First-principles data

crystal & symmetry & method & formation energy [eV per atom] \\
\hline
Al₃BN₃Sb & P3m1 & OFR2 & -0.72 \\